TiNbCo$_{4}$Ag$_{2}$ [P$\bar{4}$m2, No. 115], neutral vacant Ti site, supercell of 32 atoms by PBEsol -> DOS near E$_{F}$ (about ±0.4 eV) 0.853 states/eV per atom, spin polarization near the Fermi level -55.78 %, net magnetic moment of the simulation cell (spin only) 6.166 Bohr magnetons, maximum site-projected spin moment 0.695 Bohr magnetons
tetragonal Na$_{3}$SbS$_{4}$, (100) face, d$_{slab}$ = 10.6 Å by HSE06 -> E$_{surf}$ 0.22 J/m^2
NaLi$_{2}$Sb [Fm$\bar{3}$m, No. 225], (110) face, d$_{slab}$ = 7.2 Å by HISS+SOC -> ionization energy 4.17 eV
CaScInO$_{4}$ [Cmc2$_{1}$, No. 36] by BEEF-vdW (remark: doubtful: it includes the strain energy of another functional's geometry) -> enthalpy of formation -2.72 eV/atom
InAl2NAs2 [Cm], Si substituting for N, 1 in 6 by PBEsol -> DOS near E$_{F}$ (about ±0.4 eV) 0.151 states/eV per atom
MgPt$_{5}$Zn$_{4}$ [P4/mmm, No. 123] by SevenNet-0 (machine-learned potential) -> enthalpy of formation -0.61 eV/atom
TaRuCoGa [F$\bar{4}$3m, No. 216], neutral Co on the Ga site, supercell of 32 atoms by PBEsol (remark: doubtful) -> mean outward displacement of first-shell atoms from the defect site 0.036 Å, greatest distance moved by any host atom 0.060 Å
hcp Cu by PBEsol -> DOS near E$_{F}$ (about ±0.4 eV) 0.332 states/eV per atom
ZrNi2Sn [P63/mmc], (10-10) surface, 3.7 Å film by PBEsol -> workfunction 3.76 eV
VMoC [P3m1, No. 156] by PBEsol -> DOS near E$_{F}$ (about ±0.2 eV) 0.474 states/eV per atom, average v$_{F}$ 4.733 10⁵ m/s
Cs2SnBr4I2 [I4/mmm] by PET-OMat-S+D3(BJ) (machine-learned potential) -> K$_{0}$ 12 GPa
SrCuAsF [P4/nmm, No. 129], (100) face, d$_{slab}$ = 10.2 Å by PBEsol -> DOS near E$_{F}$ (about ±0.2 eV) 0.318 states/eV per atom
K$_{2}$NaFeO$_{3}$ [Cmme, No. 67], O-site Br (next to 1 Fe), on 1 of 12 sublattice sites by DD-PBE0 -> calculated widest gap in the density of states around E$_{F}$ 3.135 eV, calculated ε(lowest unoccupied) − ε(highest occupied) 3.135 eV, net magnetic moment of the simulation cell (spin only) 1 Bohr magnetons, maximum site-projected spin moment 3.865 Bohr magnetons
ScZr$_{5}$Rh$_{6}$ [Cmmm, No. 65], (010) face, d$_{slab}$ = 6.9 Å by r2SCAN -> E$_{surf}$ 1.56 J/m^2
Ca$_{2}$Rh$_{2}$In$_{7}$Sn [P1, No. 1], near configuration by r2SCAN+rVV10 -> DOS near E$_{F}$ (about ±0.4 eV) 0.229 states/eV per atom
SrNi4Ga2 [I4/mcm], (101) surface, 13.1 Å film by HSE06 (remark: doubtful: it includes the strain energy of another functional's geometry) -> E$_{surf}$ 1.21 J/m^2